First-principles data

Compound  Space group  Case  Method  Density of states within about 0.2 eV of the Fermi level [states/eV per atom]
Ti3MoCo2  P4/mmm  -  r2SCAN+rVV10  0.852
(110) HfN2V2W surface  P4mm, tetragonal  4.3-Å-thick slab  MS1  0.882